Relaxed structures from a DFT study of these cases:
- an O vacancy with added N near the interface of amorphous Al2O3 on ZnO(11-20)
- an O vacancy near the interface of amorphous Al2O3 on ZnO(11-20)

They can include metastable forms and reference structures, such as a clean host or a free molecule. Learned potentials proposed many of the starting structures, and made any amorphous part.

A periodic cell (Al50NO138Zn64, charge -1), relaxed in HSE06:
253
Lattice="11.2082 0 0 0 10.4233 0 0 0 24.4161" pbc="T T T"
Zn 7.524 2.722 0.249
O 3.945 7.185 0.498
O 9.682 1.756 0.574
Zn 3.841 5.179 0.6
O 7.558 10.06 0.57
Zn 9.554 10.22 0.567
O 7.556 4.614 0.736
O 1.868 4.652 0.733
O 3.782 2.105 0.828
Zn 1.859 2.645 0.767
O 9.478 7.304 0.813
Zn 1.992 7.939 0.751
Zn 7.632 7.931 0.786
O 2.002 9.836 0.813
Zn 3.747 0.094 0.91
Zn 9.314 5.265 0.898
O 6.72 2.097 2.202
Zn 4.832 7.832 2.248
Zn 6.732 0.142 2.287
Zn 10.351 2.546 2.25
O 4.728 4.672 2.281
Zn 6.641 5.226 2.274
O 6.69 7.23 2.343
O 4.872 9.823 2.326
O 10.383 9.798 2.328
Zn 1.036 0.006 2.353
O 1.047 1.998 2.377
Zn 4.878 2.702 2.386
O 10.407 4.549 2.352
O 1.129 7.207 2.417
Zn 10.479 7.84 2.409
Zn 1.037 5.252 2.454
O 3.912 1.994 3.947
O 9.484 1.986 3.924
Zn 7.618 2.641 3.863
O 7.591 4.617 3.931
O 3.922 7.232 3.903
O 7.616 9.816 3.894
Zn 3.912 0.005 3.962
Zn 9.486 0.005 3.959
Zn 2.031 2.597 3.982
O 2.024 4.581 3.994
Zn 9.468 5.19 3.989
Zn 3.877 5.251 3.959
O 9.498 7.176 3.983
Zn 7.629 7.828 3.964
Zn 2.053 7.859 4.015
O 2.033 9.832 3.981
O 6.722 1.979 5.519
O 1.105 1.973 5.6
Zn 4.853 2.606 5.575
Zn 10.437 2.582 5.553
O 4.823 4.591 5.558
O 10.438 4.564 5.581
Zn 1.096 5.195 5.631
Zn 6.699 5.211 5.567
O 1.117 7.179 5.612
O 6.716 7.193 5.592
Zn 4.85 7.814 5.562
Zn 10.448 7.798 5.597
O 4.85 9.792 5.561
O 10.434 9.783 5.57
Zn 1.095 10.415 5.608
Zn 6.722 10.418 5.553
O 9.537 1.934 7.184
O 3.931 1.956 7.184
Zn 2.056 2.574 7.23
Zn 7.667 2.564 7.156
O 7.65 4.546 7.154
O 2.046 4.554 7.225
Zn 3.911 5.185 7.212
Zn 9.525 5.16 7.236
O 9.529 7.144 7.205
O 3.934 7.167 7.186
Zn 2.058 7.786 7.242
Zn 7.663 7.782 7.227
O 2.048 9.767 7.2
O 7.658 9.761 7.157
Zn 3.919 10.396 7.194
Zn 9.529 10.374 7.237
O 6.761 1.914 8.784
Zn 10.483 2.517 8.82
Zn 4.896 2.557 8.803
O 4.853 4.54 8.817
O 10.471 4.498 8.826
Zn 6.726 5.16 8.782
Zn 10.488 7.743 8.825
Zn 4.879 7.772 8.82
O 4.87 9.75 8.783
O 10.467 9.723 8.843
Zn 1.121 10.37 8.846
Zn 6.749 10.352 8.814
O 1.159 1.931 8.86
Zn 1.13 5.131 8.89
O 1.153 7.118 8.857
O 6.749 7.139 8.861
O 7.681 4.489 10.332
O 9.584 1.812 10.423
O 4.002 1.927 10.418
Zn 7.733 2.51 10.392
O 4.002 7.109 10.443
O 9.562 7.056 10.4
O 2.067 9.701 10.404
O 7.699 9.672 10.378
Zn 3.917 10.361 10.408
Zn 2.125 2.538 10.495
O 2.059 4.522 10.497
Zn 3.926 5.127 10.47
Zn 9.565 5.067 10.507
Zn 2.121 7.731 10.468
Zn 7.707 7.705 10.503
Zn 9.581 10.24 10.566
O 6.802 1.833 12.047
Zn 10.629 2.325 12.017
Zn 6.836 5.096 12.03
O 4.94 9.703 11.955
O 1.307 1.75 12.121
Zn 4.891 2.483 12.111
O 10.537 4.29 12.051
O 4.941 4.513 12.102
Zn 10.454 7.59 12.095
Zn 4.903 7.708 12.117
Zn 6.821 10.224 12.085
O 1.256 7.125 12.164
O 10.512 9.598 12.209
Zn 1.195 10.193 12.17
Zn 1.153 5.074 12.29
O 6.797 7.072 12.283
O 8.04 4.122 13.121
O 2.666 9.351 13.214
O 2.542 4.099 13.334
O 8.042 9.307 13.256
O 9.309 1.545 13.417
O 3.719 1.552 13.377
Al 7.766 2.45 13.44
O 3.746 6.75 13.42
N 9.472 6.611 13.47
Al 4.135 10.273 13.532
Al 9.701 4.798 13.632
Al 4.022 5 13.611
Al 2.242 7.697 13.575
Al 2.175 2.369 13.704
Al 7.934 7.58 13.654
Al 9.56 9.993 13.955
O 0.362 5.451 14.312
O 0.604 2.851 14.356
O 5.49 9.979 14.525
O 11.101 0.298 14.592
O 6.753 2.015 14.802
Al 10.849 7.003 14.836
Al 10.411 1.96 14.859
O 4.93 4.189 14.867
O 1.18 8.047 14.959
O 9.895 8.552 15.042
O 9.542 3.687 15.071
Al 1.312 4.315 15.321
Al 6.764 0.288 15.397
O 7.498 7.383 15.399
O 8.524 0.125 15.553
O 2.779 5.501 15.713
Al 0.906 9.756 15.671
O 2.369 0.259 15.773
O 2.526 2.943 15.795
Al 6.153 3.222 15.953
Al 3.793 4.111 16.27
O 6.867 4.863 16.258
O 4.959 7.688 16.344
Al 8.977 7.797 16.347
Al 6.312 6.535 16.444
O 10.267 6.588 16.536
O 10.185 1.854 16.632
Al 3.123 1.46 16.839
Al 9.981 3.599 16.773
O 4.657 2.659 16.949
O 0.385 4.345 16.887
Al 3.447 6.712 16.98
O 6.322 0.064 17.087
Al 9.468 0.235 17.08
O 11.079 9.772 17.235
O 7.27 2.749 17.351
O 4.554 5.35 17.483
Al 5.008 9.118 17.616
O 1.734 6.822 17.7
O 8.702 8.798 17.74
O 3.93 0.063 17.863
Al 7.417 4.572 17.913
Al 0.177 5.93 17.889
O 7.19 6.57 18.032
O 9.183 4.431 18.14
Al 7.022 1.26 18.216
O 2.144 1.612 18.445
O 3.865 7.889 18.413
O 8.679 0.763 18.62
O 2.771 4.168 18.881
Al 7.566 8.082 18.887
Al 11.081 9.059 18.851
Al 4.501 4.476 19.031
Al 1.314 3.075 19.086
O 10.684 7.326 19.08
Al 2.334 7.663 19.12
Al 2.814 0.145 19.184
O 6.257 4.163 19.235
O 6.12 9.087 19.152
O 1.614 9.254 19.314
O 10.867 2.409 19.384
O 0.376 4.785 19.375
Al 9.973 3.972 19.722
O 6.293 1.474 19.916
Al 9.679 1.286 20.075
O 10.378 9.969 20.204
O 8.648 2.798 20.317
Al 5.712 10.26 20.427
Al 6.972 3.131 20.503
O 2.176 6.662 20.474
O 8.154 7.727 20.508
Al 2.316 4.828 20.648
Al 9.813 6.963 20.593
O 3.91 10.323 20.649
O 4.186 4.738 20.776
O 1.751 3.071 20.872
O 9.465 5.248 20.888
O 6.871 4.376 21.797
O 11.021 7.61 21.75
O 6.629 9.656 21.821
O 1.379 0.184 22.027
O 10.135 1.204 21.975
Al 10.872 9.97 21.95
Al 5.282 5.083 22.086
O 5.453 6.842 22.139
Al 1.601 7.112 22.118
Al 7.096 7.785 22.101
Al 1.646 1.989 22.19
Al 3.136 10.129 22.317
O 1.84 5.298 22.354
Al 8.636 4.953 22.47
O 2.931 8.291 22.519
O 3.298 1.592 22.709
O 8.447 6.779 22.8
O 8.79 3.334 23.121
Al 10.123 2.297 23.365
Al 4.573 7.936 23.385
O 10.167 9.23 23.414
O 0.68 2.768 23.494
O 4.633 4.177 23.491
Al 10.221 7.366 23.519
O 6.122 1.58 23.626
O 10.317 5.342 23.576
O 4.511 9.824 23.556
Al 6.357 10.168 23.584
Al 4.554 2.404 23.655
Al 0.856 5.131 23.759
O 6.379 8.262 23.788
O 0.879 7.018 23.893

A periodic cell (Al50NO138Zn64, charge +3, net moment 2 μB), relaxed in HSE06:
253
Lattice="11.2082 0 0 0 10.4233 0 0 0 24.4161" pbc="T T T"
Zn 7.518 2.73 0.193
O 7.64 4.813 0.375
O 3.92 7.203 0.509
O 7.567 10.11 0.513
O 9.797 1.8 0.583
Zn 3.807 5.197 0.584
Zn 9.578 10.287 0.608
Zn 1.86 2.647 0.73
O 1.849 4.653 0.747
O 3.782 2.112 0.786
O 9.479 7.38 0.846
Zn 1.986 7.955 0.783
Zn 7.635 8.031 0.784
O 1.999 9.853 0.794
Zn 3.743 0.107 0.898
Zn 9.365 5.366 1.052
O 6.788 2.192 2.096
Zn 6.7 5.266 2.082
Zn 6.757 0.209 2.239
O 4.803 4.696 2.207
Zn 4.856 7.861 2.229
Zn 1.065 0.034 2.349
Zn 10.406 2.57 2.278
Zn 4.901 2.723 2.323
O 6.716 7.25 2.308
O 4.912 9.86 2.29
O 1.095 2.024 2.373
O 10.428 4.574 2.425
O 1.13 7.224 2.441
O 10.408 9.84 2.35
Zn 1.071 5.271 2.479
Zn 10.5 7.893 2.458
Zn 7.657 2.694 3.813
O 7.608 4.671 3.819
O 7.635 9.858 3.841
Zn 3.951 0.028 3.926
O 3.978 2.02 3.912
O 9.51 2.025 3.944
Zn 3.953 5.268 3.905
O 3.955 7.249 3.886
Zn 7.639 7.859 3.935
Zn 9.505 0.043 3.965
Zn 2.09 2.619 3.959
O 2.092 4.603 3.996
Zn 9.487 5.23 4.048
O 9.508 7.21 4.017
Zn 2.087 7.877 4.015
O 2.078 9.851 3.973
Zn 6.755 0.038 5.492
O 6.779 2.029 5.493
Zn 4.901 2.638 5.534
O 4.88 4.619 5.535
Zn 6.752 5.237 5.511
Zn 4.88 7.838 5.527
O 4.893 9.819 5.538
Zn 1.137 0.018 5.58
O 1.153 2.001 5.591
Zn 10.487 2.613 5.551
O 10.477 4.597 5.63
Zn 1.149 5.22 5.61
O 1.139 7.202 5.623
O 6.748 7.218 5.588
Zn 10.475 7.83 5.609
O 10.474 9.814 5.572
Zn 3.955 0.006 7.138
Zn 7.72 2.626 7.113
O 7.698 9.803 7.111
Zn 9.566 0.002 7.197
O 3.991 1.991 7.176
O 9.586 1.986 7.22
Zn 2.112 2.606 7.189
O 2.102 4.587 7.229
O 7.683 4.608 7.177
Zn 3.976 5.213 7.174
O 3.964 7.197 7.178
O 9.545 7.183 7.247
Zn 2.088 7.814 7.221
Zn 7.68 7.82 7.202
O 2.092 9.794 7.199
Zn 9.564 5.2 7.261
Zn 6.777 0.015 8.701
O 6.845 1.998 8.807
Zn 4.966 2.607 8.755
Zn 10.547 2.587 8.813
O 4.938 4.584 8.814
Zn 1.168 5.18 8.839
Zn 6.809 5.218 8.829
Zn 4.926 7.816 8.76
Zn 10.482 7.791 8.826
O 4.915 9.796 8.763
O 10.51 9.773 8.836
Zn 1.168 10.411 8.804
O 1.209 1.97 8.852
O 10.495 4.567 8.92
O 1.137 7.165 8.872
O 6.795 7.201 8.918
Zn 3.942 0.005 10.325
O 7.768 9.78 10.282
O 4.076 1.983 10.417
Zn 2.196 2.596 10.425
Zn 7.802 2.651 10.368
Zn 4.005 5.135 10.421
O 3.977 7.122 10.379
Zn 2.135 7.763 10.415
O 2.105 9.725 10.411
Zn 9.626 10.416 10.446
O 9.674 1.978 10.527
O 2.112 4.584 10.469
O 7.724 4.626 10.511
O 9.571 7.107 10.527
Zn 7.739 7.83 10.507
Zn 9.633 5.1 10.595
Zn 6.854 0.002 11.845
Zn 10.646 7.78 11.931
O 4.992 9.773 11.914
Zn 4.783 7.729 11.992
O 1.454 1.804 12.094
O 6.869 1.99 12.079
Zn 10.779 2.441 12.091
Zn 4.918 2.559 12.077
O 10.537 9.719 12.134
Zn 1.287 10.281 12.123
O 5.043 4.578 12.151
Zn 1.264 5.088 12.21
Zn 6.952 5.235 12.237
O 10.601 4.435 12.309
O 1.251 7.155 12.255
O 6.609 7.204 12.48
O 8.015 9.364 13.058
O 2.589 4.086 13.235
O 2.718 9.401 13.271
O 8.183 4.253 13.449
O 9.291 1.529 13.486
O 3.892 1.562 13.51
Al 7.816 2.543 13.483
Al 4.002 5.056 13.537
O 3.707 6.802 13.456
Al 4.248 10.257 13.478
Al 2.235 7.768 13.639
Al 2.288 2.393 13.725
N 9.635 6.769 13.665
Al 9.501 10.055 13.685
Al 6.962 8.248 13.905
Al 9.904 4.741 14.001
O 0.59 2.474 14.299
O 9.828 7.757 14.379
O 5.756 9.686 14.417
O 10.963 10.378 14.64
O 6.746 2.06 14.842
O 0.398 5.282 14.759
Al 10.371 1.694 14.958
O 4.748 4.483 15.002
O 1.352 8.034 15.187
O 7.432 7.211 15.303
Al 6.82 0.339 15.409
O 9.876 3.506 15.384
O 8.502 10.238 15.42
Al 0.725 3.722 15.578
O 2.292 0.34 15.787
O 2.418 3.029 15.757
Al 5.889 3.333 15.764
Al 0.916 9.724 15.799
O 2.66 5.847 16.015
Al 0.863 6.52 16.024
O 6.926 4.665 16.305
Al 6.255 6.323 16.448
O 5.179 7.809 16.384
Al 3.497 4.242 16.515
Al 8.741 7.255 16.557
O 10.18 1.42 16.675
O 10.266 6.438 16.656
O 4.627 2.698 16.843
Al 3.092 1.484 16.868
Al 3.748 6.881 16.916
O 6.338 0.237 17.071
Al 9.372 10.274 17.074
O 11.006 9.441 17.243
O 0.358 3.821 17.298
Al 9.848 3.01 17.383
O 4.777 5.521 17.47
O 7.931 2.725 17.56
O 8.567 8.678 17.557
Al 5.047 9.236 17.609
O 3.91 0.104 17.846
O 7.448 6.513 17.839
O 1.183 6.79 17.824
Al 7.574 4.475 17.959
O 3.648 7.966 18.246
Al 7.167 1.298 18.287
O 2.901 4.108 18.345
Al 10.879 5.852 18.331
O 2.061 1.566 18.398
O 9.342 4.612 18.392
O 8.681 0.495 18.672
Al 1.251 3.121 18.851
Al 7.548 8.062 18.875
Al 4.534 4.488 18.978
Al 2.181 7.593 19.049
Al 11.005 8.909 18.962
O 6.077 9.055 19.081
Al 2.746 0.11 19.178
O 10.685 2.429 19.193
O 6.285 4.092 19.166
O 10.281 7.279 19.305
O 1.542 9.203 19.299
O 0.406 4.769 19.644
O 6.285 1.461 19.877
Al 9.933 3.932 20.022
Al 9.66 1.198 20.094
O 8.602 2.701 20.346
O 10.365 9.923 20.252
Al 5.68 10.256 20.403
O 2.124 6.67 20.457
O 7.908 7.638 20.505
Al 6.938 3.107 20.574
O 4.037 4.755 20.642
O 3.885 10.285 20.59
O 1.793 3.042 20.668
Al 2.108 4.855 20.695
Al 9.535 6.933 20.957
O 9.379 5.165 21.139
O 6.721 4.339 21.809
O 10.991 7.638 21.807
O 6.587 9.66 21.788
O 1.407 0.208 21.944
O 10.223 1.25 21.917
Al 5.138 5.081 22.025
Al 10.919 9.987 21.978
Al 1.671 2.021 22.079
O 5.371 6.834 22.138
Al 1.555 7.139 22.142
Al 6.992 7.793 22.117
Al 3.132 10.137 22.294
O 1.752 5.311 22.364
O 2.891 8.3 22.514
O 3.309 1.612 22.617
O 8.538 6.918 22.723
Al 8.556 4.938 22.827
O 8.734 3.206 23.071
Al 10.165 2.306 23.355
O 0.718 2.82 23.394
O 4.499 4.194 23.427
Al 4.523 7.947 23.397
O 10.233 9.315 23.466
O 4.491 9.835 23.527
O 6.095 1.604 23.567
Al 4.526 2.42 23.607
Al 10.265 7.474 23.602
Al 6.331 10.199 23.554
O 10.264 5.301 23.691
Al 0.808 5.122 23.801
O 6.349 8.269 23.779
O 0.859 7.015 23.932

A periodic cell (Al50NO138Zn64, charge +4, net moment 1 μB), relaxed in HSE06:
253
Lattice="11.2082 0 0 0 10.4233 0 0 0 24.4161" pbc="T T T"
O 7.738 4.691 0.164
Zn 7.573 2.532 0.307
O 9.695 2.008 0.539
O 3.93 7.182 0.517
O 7.606 10.112 0.509
Zn 9.585 0.035 0.588
Zn 3.878 5.18 0.6
O 9.525 7.322 0.75
O 3.85 2.064 0.788
Zn 1.958 2.624 0.792
O 1.958 4.652 0.799
Zn 1.979 7.897 0.759
Zn 7.684 8.033 0.765
O 2.001 9.802 0.784
Zn 3.743 0.059 0.902
Zn 9.468 5.308 0.892
O 6.814 2.147 2.136
Zn 6.75 5.234 2.13
O 4.88 4.661 2.207
Zn 4.888 7.826 2.23
Zn 1.077 0.006 2.342
Zn 6.762 0.156 2.262
Zn 10.435 2.619 2.298
Zn 4.925 2.686 2.348
O 6.771 7.202 2.26
O 4.929 9.821 2.286
O 10.392 9.858 2.28
O 1.094 2.001 2.379
O 10.437 4.613 2.393
O 1.13 7.23 2.43
Zn 10.501 7.897 2.412
Zn 1.094 5.279 2.484
O 7.646 4.646 3.806
O 7.653 9.831 3.843
Zn 3.958 0.002 3.93
Zn 9.526 0.028 3.95
O 3.985 1.995 3.912
O 9.539 2.01 3.932
Zn 7.689 2.665 3.856
Zn 3.973 5.24 3.905
O 3.977 7.22 3.869
Zn 7.657 7.839 3.932
Zn 2.096 2.6 3.974
O 2.112 4.585 3.989
Zn 9.52 5.243 4.031
O 9.53 7.221 3.977
Zn 2.105 7.86 4.008
O 2.083 9.834 3.961
Zn 6.764 0.013 5.501
O 6.789 2.005 5.499
Zn 4.908 2.614 5.545
O 4.899 4.596 5.527
Zn 6.769 5.214 5.516
Zn 4.89 7.814 5.528
O 4.901 9.795 5.532
Zn 1.147 0.002 5.581
O 1.162 1.984 5.593
Zn 10.499 2.602 5.561
O 10.487 4.588 5.611
Zn 1.164 5.205 5.611
O 1.153 7.187 5.608
O 6.762 7.195 5.567
Zn 10.49 7.818 5.597
O 10.482 9.802 5.553
Zn 7.725 2.607 7.129
O 7.705 9.783 7.11
Zn 3.959 10.409 7.139
O 3.995 1.971 7.175
O 9.592 1.97 7.214
Zn 2.117 2.59 7.199
O 2.109 4.572 7.225
O 7.693 4.591 7.171
Zn 3.984 5.194 7.171
O 3.97 7.178 7.167
O 9.554 7.17 7.226
Zn 2.092 7.796 7.22
Zn 7.686 7.801 7.199
O 2.095 9.777 7.194
Zn 9.573 10.407 7.19
Zn 9.575 5.187 7.254
Zn 6.779 10.42 8.702
O 1.206 1.956 8.85
O 6.844 1.982 8.809
Zn 4.965 2.592 8.761
Zn 10.544 2.573 8.817
O 4.94 4.569 8.809
Zn 1.168 5.168 8.835
Zn 6.811 5.204 8.826
Zn 4.925 7.801 8.759
Zn 10.479 7.778 8.821
O 4.916 9.781 8.761
O 10.507 9.76 8.832
Zn 1.166 10.396 8.801
O 10.494 4.556 8.913
O 1.136 7.154 8.863
O 6.797 7.188 8.905
O 7.763 9.768 10.284
Zn 3.936 10.418 10.321
O 4.067 1.974 10.417
Zn 2.188 2.588 10.426
Zn 7.796 2.642 10.374
Zn 4 5.127 10.414
O 3.969 7.114 10.373
Zn 2.125 7.754 10.416
O 2.098 9.716 10.41
Zn 9.622 10.405 10.446
O 9.666 1.968 10.525
O 2.107 4.576 10.467
O 7.719 4.618 10.509
O 9.566 7.102 10.522
Zn 7.728 7.818 10.508
Zn 9.627 5.095 10.59
Zn 6.844 0.002 11.84
Zn 10.632 7.78 11.933
O 4.98 9.771 11.913
Zn 4.766 7.728 11.988
O 1.435 1.804 12.094
O 6.857 1.989 12.083
Zn 10.761 2.442 12.092
Zn 4.907 2.556 12.077
O 5.029 4.577 12.15
O 10.527 9.719 12.145
Zn 1.278 10.278 12.12
Zn 1.25 5.092 12.2
Zn 6.939 5.234 12.231
O 10.588 4.437 12.31
O 1.238 7.157 12.259
O 6.6 7.208 12.466
O 8.002 9.375 13.064
O 2.567 4.093 13.239
O 2.701 9.408 13.279
O 9.278 1.535 13.495
O 3.873 1.566 13.512
Al 7.8 2.547 13.488
O 8.168 4.257 13.451
Al 3.983 5.063 13.528
O 3.691 6.809 13.456
Al 4.233 10.261 13.474
Al 2.216 7.775 13.647
Al 2.267 2.397 13.712
N 9.615 6.78 13.675
Al 9.489 10.061 13.692
Al 6.941 8.256 13.892
Al 9.887 4.746 14
O 0.575 2.481 14.307
O 9.798 7.76 14.403
O 5.738 9.693 14.416
O 10.941 10.381 14.667
O 0.37 5.292 14.769
O 6.728 2.07 14.851
Al 10.356 1.699 14.967
O 4.72 4.493 15
O 1.328 8.047 15.2
O 7.4 7.225 15.298
Al 6.804 0.343 15.403
O 9.854 3.518 15.395
O 8.486 10.243 15.431
Al 0.714 3.733 15.579
O 2.271 0.344 15.821
O 2.402 3.037 15.771
Al 5.861 3.347 15.759
Al 0.895 9.732 15.828
O 2.633 5.866 16.015
Al 0.836 6.531 16.03
O 6.901 4.678 16.3
Al 6.226 6.341 16.44
O 5.153 7.83 16.391
Al 3.473 4.267 16.501
Al 8.719 7.289 16.535
O 10.152 1.438 16.686
O 10.239 6.467 16.673
Al 3.072 1.505 16.878
O 4.61 2.734 16.869
Al 3.714 6.91 16.915
O 6.327 0.248 17.07
Al 9.357 10.289 17.082
O 0.341 3.835 17.3
O 10.988 9.473 17.299
Al 9.831 3.043 17.364
O 4.747 5.547 17.462
O 7.926 2.752 17.596
O 8.543 8.694 17.567
Al 5.029 9.252 17.609
O 7.423 6.524 17.835
O 1.16 6.805 17.831
O 3.909 0.135 17.862
Al 7.557 4.511 17.947
O 3.606 8 18.243
Al 7.157 1.302 18.274
O 2.862 4.141 18.347
Al 10.848 5.91 18.347
O 2.045 1.583 18.418
O 9.317 4.654 18.409
O 8.674 0.515 18.698
Al 1.236 3.144 18.841
Al 4.506 4.501 18.945
Al 7.532 8.055 18.878
Al 2.14 7.624 19.049
Al 10.968 8.99 19.038
O 6.256 4.116 19.146
O 6.068 9.056 19.08
Al 2.736 0.12 19.182
O 10.651 2.476 19.186
O 10.262 7.338 19.346
O 1.512 9.234 19.344
O 0.371 4.811 19.661
O 6.267 1.471 19.869
Al 9.924 3.966 20.017
Al 9.644 1.279 20.095
O 8.567 2.74 20.41
O 10.361 10.039 20.355
Al 5.675 10.252 20.394
Al 6.881 3.117 20.515
O 2.096 6.695 20.459
O 7.886 7.618 20.518
O 4.027 4.774 20.616
O 3.886 10.248 20.585
O 1.792 3.08 20.661
Al 2.104 4.88 20.668
Al 9.515 6.914 20.981
O 9.334 5.144 21.18
O 6.689 4.391 21.756
O 10.957 7.562 21.847
O 6.588 9.657 21.784
O 1.465 0.269 21.945
O 10.34 1.556 21.951
Al 5.078 5.1 22.009
Al 10.95 10.291 22.035
Al 1.79 2.06 22.074
Al 1.53 7.114 22.145
Al 6.974 7.8 22.112
O 5.351 6.842 22.152
Al 3.157 10.128 22.286
O 1.833 5.312 22.373
O 3.433 1.608 22.553
O 2.845 8.29 22.566
Al 8.272 4.917 22.709
O 8.528 6.869 22.743
O 8.546 3.112 22.959
Al 10.309 2.719 23.41
O 4.541 4.178 23.426
Al 4.51 7.94 23.412
O 10.277 9.468 23.443
O 0.96 2.762 23.478
O 4.502 9.812 23.524
O 6.144 1.573 23.595
Al 4.584 2.402 23.612
Al 10.304 7.674 23.567
Al 6.342 10.178 23.553
O 10.431 4.572 23.728
Al 0.929 5.005 23.817
O 6.366 8.266 23.785
O 0.751 6.899 23.953
